crystal	symmetry	case	method	remark	E_form [eV]
SrPtGa6	P4/mmm	neutral Ga-on-Pt antisite, 32-atom cell, from the pure elements	WC	doubtful: it includes the strain energy of another functional's geometry	1.75
CoPd5As	P4/mmm	neutral Pd vacancy (12-fold site), 28-atom cell, from the pure elements	r2SCAN meta-GGA	-	1.63
ZrCu₄Zn	F4̄3m	neutral Cu vacancy, 24-atom supercell, referenced to the pure elements	DFT-LDA	doubtful: it includes the strain energy of another functional's geometry	1.44
Ni6InGa	P4/mmm	neutral In-on-Ni antisite (next to 4 In and 8 Ni), 32-atom cell, from the pure elements	r2SCAN meta-GGA	-	0.89
ScTi₂Ir₉	P4/mmm	neutral Ir vacancy (site 1 of 4), 48-atom supercell, referenced to the pure elements	r2SCAN+rVV10	-	2.60
HfTiAl₄	F4̄3m	neutral Ti vacancy, 48-atom supercell, referenced to the pure elements	HSE06 hybrid DFT	doubtful: it includes the strain energy of another functional's geometry	2.94
ZrNb₂P	Cmcm	neutral P on the Nb site, 24-atom supercell, referenced to the pure elements	HSE06 hybrid DFT	doubtful: it includes the strain energy of another functional's geometry	0.85
Ba₂PdZn₃Ga₄	P4̄m2	neutral Ga vacancy (site 1 of 3), 30-atom supercell, referenced to the pure elements	SevenNet-l3i5 (machine-learned potential)	-	0.87